Computed values

D022 TaNi3 (space group I4/mmm) was studied in r²SCAN, where its maximum phonon energy equals 34 meV. Within r²SCAN+rVV10, 1T-PtS2 (temp. 300 K) is found to have a median group speed of heat-carrying modes in the direction of best heat conduction of 2.7 km/s and a median lifetime of phonons carrying heat along the best-conducting direction of 46 ps. tetragonal ZnF2 (temp. 300 K) was studied in r²SCAN, where its phonon frequency below which 50% of the heat is carried equals 88 cm^-1 and its phonon frequency below which 90% of the heat is carried equals 203 cm^-1. Within r²SCAN+rVV10, tetragonal Au2Se (space group No. 129) (temp. 300 K) is found to have a phonon frequency below which 50% of the heat is carried of 29 cm^-1 and a phonon frequency below which 90% of the heat is carried of 88 cm^-1.